With r2SCAN meta-GGA, we obtain for Ga$_{24}$La$_4$Pt$_9$ in No. 12 a heat of formation of -0.78 eV per atom.
With DD-RSH-CAM with spin-orbit coupling, we obtain for fluorite-type strontium difluoride a calculated lowest direct band-to-band transition energy minus band gap in DD-RSH-CAM of 0.03 eV.
Calculations on a (20-1)-oriented surface of Mg$_2$RuSi$_2$ in No. 12 with r2SCAN meta-GGA yield a workfunction of 3.51 eV.
With r²SCAN+rVV10, we obtain for F$_2$N$_2$Y$_3$ in No. 166 a heat of formation of -2.88 eV per atom.
With r2SCAN meta-GGA, we obtain for Ce$_3$O$_{13}$Y$_5$ in No. 148 an incompressibility of 152 GPa.
Calculations on Cu$_4$Mo$_5$O$_{17}$ in No. 2 with HSE06 hybrid DFT yield a heat of formation of -1.54 eV per atom.
With derived from HSE06, and from the study of self-trapping (r²SCAN, with the carrier's self-interaction removed), with any spin-orbit correction, we obtain for CsF$_8$Ga$_4$H$_3$O$_4$ in No. 6 a calculated band gap (including any spin-orbit correction) minus the self-trapped hole level depth of 1.93 eV.
With r²SCAN+rVV10, we obtain for the (40-41) surface of PtTe6 in R-3 a surface energy γ of 0.37 J/m2.
With r²SCAN+rVV10, we obtain for the (20-3) surface of Y2I2Cl in C2/m a surface energy γ of 0.15 J/m2.
With r2SCAN meta-GGA, we obtain for Ca2YTh3Sb6 in C2/c a magnetic moment per atom of 0.00 μB per atom.
Calculations on AlC$_2$Si in No. 164 with DD-r²SCANH yield a calculated energy band gap of 1.76 eV.
With r2SCAN meta-GGA, we obtain for Ho$_4$Se in No. 57 a heat of formation of -0.78 eV per atom.